Simulation summary

## cesium potassium silver antimonide (CsK₂Ag₃Sb₂) in R3̄m
HSE06 results
calculated VBM–CBM gap: 1.65 eV

## ZnIn2HfO6 in R3
rMS-RPBEl results
enthalpy of formation: -1.89 eV/atom